Simulation summary

* the reaction CH3CH2OH* → CH3CH2O* + H* on Ru(0001) precovered with 1.3 cod per nm², 1.59 nm² cell, cod: 1,5-cyclooctadiene: harmonic transition-state theory on r2SCAN+rVV10//rev-vdW-DF2 (remark: the same calculation in rev-vdW-DF2 missed its lab check on clean surfaces' barriers; any barrier to entering the layer is left out) log10 of the reaction probability per collision from the gas (300 °C, if the layer doesn't block it) -0.7
* the reaction (CH3)3CNH2* → CH3C(CH2)(CH3)NH2* + H* on Ir(111) precovered with 2.5 Me-amd per nm², 1.61 nm² cell, Me-amd: N,N'-dimethylacetamidinate: harmonic transition-state theory on rev-vdW-DF2 (remark: this method missed its lab check on clean surfaces' barriers; any barrier to entering the layer is left out; may be too fast, as any rise to the separated fragments isn't counted) log10 of the reaction probability per collision from the gas (300 °C, if the layer doesn't block it) -3.5